First-principles data

monoanion [Au(NO3)2]⁻ in water solution, linear, singlet, ligand bound by 2 O; ligand, in any protonation state: nitrate
functional: B3LYP-D4/C-PCM with no outer waters
bond length from Au to the ligand's O: 2.053 Å